DFT results

| formula | symmetry | case | theory | result | experiment |
|---|---|---|---|---|---|
| SnPb<sub>5</sub>Te<sub>6</sub> | P-31m, No. 162 | - | DFT-PBEsol | transverse speed of sound in a polycrystal 1.600 km/s; elastic Debye temperature 164.9 K | - |
| Li3AlGa2O6 | P-31m | - | DFT-PBEsol | mean electron effective mass 0.45 electron masses | - |
| BeZnSe<sub>2</sub> | Pna2<sub>1</sub>, No. 33 | - | DFT-PBEsol | calculated smallest direct gap 2.530 eV | - |
| beta-gallia | - | -2.4% uniaxial strain along [100] | DFT (r2SCAN) | lattice constant a 11.99 Å; lattice constant b 3.069 Å; lattice constant c 5.873 Å; density 5.935 g/cm³; mean distance to the nearest neighbour 1.862 Å; shortest distance from Ga to its first shell of neighbours 1.840 Å | Ga2O3 (C2/m): a = 4.982, c = 13.433 Å (298 K, on the paper's own axes); unstrained Ga2O3 (β, C2/m): density = 5.88 g/cm³ (X-ray density) |